DFT results

At the HSE06 level, AsIrS (space group Pca21, #29) shows a calculated direct gap E_g^dir of 3.02 eV.

At the r2SCAN level, SiC (space group P42/mnm) shows a calculated direct gap E_g^dir of 3.29 eV. Measurements on SiC (cubic, F-43m) find a smallest direct gap of 6.0 eV (300 K).